Computed values

[LDA] 3-layer stack of BN in Ab Ca Ab stacking, stacking read from the bottom up, capitals denote anions, perpendicular displacement field D/ε0, positive from bottom to top, ions clamped (remark: not checked against measurements): out-of-plane electronic polarisability per unit area over ε_0 (gradient of the potential step against field) = 6.25 angstrom
[harmonic transition-state theory on rev-vdW-DF2] OH(a) → H(a) + O(a) dissociation step on the Si-terminated Mo₅Si₃(110) facet (remark: this method missed its lab check on barriers): log10(k_f/s⁻¹) at 200 °C = 4.3, log10(k_f/s⁻¹) at 300 °C = 5.8, log10(k_f/s⁻¹) at 400 °C = 6.8, log10(k_rev/s⁻¹) at 300 °C, per site at unit coverages = -1.1
[ωB97M-V without VV10//ωB97X-D3(BJ)] gaseous FeCp(CO), name: carbonyl(cyclopentadienyl)iron: net dipole moment = 1.07 D
[ωB97M-V//ωB97X-D3(BJ)] gas-phase dissociation Ge(allyl)2 → Ge(allyl) + allyl (remark: not checked against measurements): ΔE_diss(0 K) = 2.03 eV